First-principles data

Task: estimate the DFT-HSE06 result for an O atom (bonded to 1 Si at 1.67 Å and 2 In at 2.09 to 2.24 Å; 2.7 Å from the defect's centre; 0.3 Å into the amorphous SiO2 from the interface) at an O vacancy with added 2 F (charge 0; 1.3 Å into the amorphous InGaZnO4 from the interface) in a stack of amorphous SiO2 on amorphous InGaZnO4 (remark: one small model of the interface).
Answer: intrinsic-atomic-orbital (IAO) charge of O (ground state) -0.86 e

Q: What does HSE06 on HSE06+D3(BJ) geometries give for an O atom (bonded to 1 Si at 1.54 Å; 0.0 Å from the defect's centre; 0.7 Å into the amorphous SiO2 from the interface) at an O dangling bond (backed by one Si) (charge -1; 0.7 Å into the amorphous SiO2 from the interface) in a stack of SiO2 (amorphous) on MoS2 (monolayer) (remark: one small model of the interface)?
A: The intrinsic-atomic-orbital (IAO) charge of O (ground state) is -1.05 e.